Simulation summary

Within DFT-r2SCAN, Pt2Al (Pnma) is found to have a lattice constant a of 5.413 Å, a lattice constant b of 4.074 Å, a lattice parameter c of 7.940 Å, a mass density of 15.83 g/cm^3, an average nearest-neighbor distance ⟨d_NN⟩ of 2.549 Å and a minimum distance between any two atoms of 2.543 Å.
Within DFT-PBEsol, Y3Pt8Cu intermetallic (No. 1) is found to have a lattice constant a of 5.318 Å, a lattice constant b of 5.318 Å and a lattice parameter c of 9.218 Å.